Compound; Symmetry; Case; Theory; Remark; E_f [eV]
triclinic Ge5Si3; P1, triclinic; neutral point defect Si_Ge (site 7 of 10), 32-atom cell, Si-rich; SevenNet-l3i5 (machine-learned potential); -; -0.01
trigonal ScAgGe (scandium silver germanide); P31m, trigonal; neutral point defect Ag_i, 27-atom cell, from the pure elements; r²SCAN; -; 3.61
In2Al2AsSb3; Pm; neutral Al-on-In antisite (site 4 of 4), 32-atom cell, from the pure elements; PBE; -; -0.22
rhombohedral ScZnAlO4 (scandium zinc aluminum oxide); R3m, rhombohedral; neutral point defect Zn_i, 28-atom cell, from the pure elements; LDA; doubtful: it includes the strain energy of another functional's geometry; 4.42
tetragonal WGe2 (tungsten germanide); I4/mmm, tetragonal; neutral point defect v_Ge, 48-atom cell, W-rich; PBEsol; -; 1.18
trigonal GaAl5P3As3; P3m1, trigonal; neutral point defect v_Al (site 2 of 5), 48-atom cell, from the pure elements; SevenNet-0+D3(BJ) (machine-learned potential); -; 3.13
trigonal Cd2SSe; P3m1, trigonal; neutral point defect v_Se, 36-atom cell, from the pure elements; PBE; -; 2.46
monoclinic Ga2Al3Sb4As; Cm, monoclinic; neutral point defect Sb_Al (site 2 of 3), 30-atom cell, from the pure elements; SevenNet-0 (machine-learned potential); -; 1.05
orthorhombic Ta2F (tantalum fluoride); Fmmm, orthorhombic; neutral point defect F_i, 36-atom cell, Ta-rich; SevenNet-0 (machine-learned potential); doubtful: it relaxed to a cell whose proportions differ from the given one's by over 8%; -0.79
InAlS3; P63/mmc; neutral Li interstitial, 30-atom cell, from the pure elements; PBE+D3; doubtful: it includes the strain energy of another functional's geometry; -0.35
Nb2Mo2Se5Te3; Pm; neutral Mo vacancy (site 1 of 2), 24-atom cell, from the pure elements; PET-OMAD-S (machine-learned potential); doubtful: it includes the strain energy of another functional's geometry; 3.52
trigonal SnGe6Si; P3m1, trigonal; neutral point defect v_Ge (site 2 of 6), 32-atom cell, from the pure elements; PET-MAD-S 1.6 (machine-learned potential); -; 2.66
Ga2NP; R3m; neutral H interstitial, 28-atom cell, from the pure elements; PBE; -; 0.16
monoclinic AlBNAs; Cm, monoclinic; neutral point defect H_i, under -1.5% of biaxial strain in the (10-10) plane (on the ordered crystal's own axes), 36-atom cell, from the pure elements; PET-OMat-S (machine-learned potential); -; 0.80
orthorhombic BaPbO3 (barium lead oxide); Imma, orthorhombic; neutral point defect Li_i, 30-atom cell, from the pure elements; PBEsol; -; -1.44
triclinic InGa2AlSb4 (indium gallium aluminum antimonide); P1, triclinic; neutral point defect Al_Ga (site 1 of 2), 32-atom cell, from the pure elements; LDA; doubtful: it includes the strain energy of another functional's geometry; -0.10
reidite (ZrSiO4); I41/a; neutral Si-on-Zr antisite, 24-atom cell, from the pure elements; LDA; doubtful: it includes the strain energy of another functional's geometry; 6.31
Hf2S; P63/mmc; neutral N interstitial, 24-atom cell, Hf-rich; WC; doubtful: it includes the strain energy of another functional's geometry; -4.27
hexagonal WTaS2Se2; P-6m2, hexagonal; neutral point defect v_Se, 24-atom cell, from the pure elements; rev-vdW-DF2; doubtful: it includes the strain energy of another functional's geometry; 2.30
trigonal RuIrBr6 (ruthenium iridium bromide); P-31m, trigonal; neutral point defect Br_i, 24-atom cell, from the pure elements; r²SCAN+D3(BJ); -; 1.69
MoGeSi; I4mm; neutral Ge-on-Si antisite, 27-atom cell, from the pure elements; PET-MAD-S 1.6 (machine-learned potential); -; 0.57
MgZnO2; R-3m; neutral Zn vacancy, 28-atom cell, from the pure elements; MACE-MPA-0+D3(BJ) (machine-learned potential); -; 3.97
orthorhombic Ga3AlN2As2; Cmm2, orthorhombic; neutral point defect N_As, 32-atom cell, from the pure elements; PBEsol; -; -1.03
lacunar spinel GaTa4Se8; -; neutral point defect v_Se (3-fold site), 26-atom cell, from the pure elements; PBEsol; -; 3.41